We ran harmonic transition-state theory on r2SCAN+rVV10//rev-vdW-DF2 on the dissociation of adsorbed CHNH into adsorbed CH and NH on the Si-terminated TaSi2(10-12) surface (remark: the same calculation in rev-vdW-DF2 missed its lab check on barriers; the surface itself rearranges) and found that its log10(k_rev/s⁻¹) at 300 °C, per site at unit coverages is -3.8.

When the 24 Ga atoms in amorphous InGaZnO4 (defect-free, quenched sample 6) is calculated with LAK on r2SCAN geometries (remark: such values missed their lab check; a learned potential made the glass), the average absolute nuclear quadrupole coupling constant C_Q of ⁷¹Ga across all sites is 15.0 MHz, the mean absolute value of C_Q (eQV_zz/h) for ⁷¹Ga in the 10 GaO4 units is 14.0 MHz and the mean absolute value of C_Q (eQV_zz/h) for ⁷¹Ga in the 12 GaO5 units is 16.4 MHz.

We ran ωB97M-V//r2SCAN+rVV10 on the reaction OH* + SiMe3(NHSiMe3) → hmds* + H2O (SiMe3(NHSiMe3) = hexamethyldisilazane) on a-HfO2 with a surface OH coverage of 6.7 per nm² (1.19 nm² cell) (remark: r2SCAN+rVV10 missed its lab check on barriers; one patch of a glass that a learned potential made) and found that its energy barrier with respect to the adsorbed state is 1.17 eV and its apparent activation energy relative to the separated reactants is 0.03 eV.

We ran transition-state theory on r2SCAN+rVV10 (no better than guessing on published processes) on the initial uptake of MoCl5 after the inhibitor dichlorodimethylsilane (100 Pa; a full layer wherever it stays) on bare W(110) surface versus an amorphous Si3N4 surface with 4.3 NH2 per nm² and 4.3 NH per nm² (precursor at 10 Pa) (remark: this method missed its lab check on sticking probabilities; first steps on ideal surfaces, not a film's selectivity; one patch of a glass that a learned potential made; the slab has a lower form; this approach missed its lab check on selectivity; uptake on Si3N4 is rough; uptake on W(110) may be too high) and found that its decadic logarithm of the uptake rate ratio r(W(110))/r(Si3N4) at 250 °C is 8.6, its decadic logarithm of the uptake rate ratio r(W(110))/r(Si3N4) at 400 °C is 8.0 and its decadic logarithm of the uptake rate ratio r(W(110))/r(Si3N4) at 550 °C is 7.6.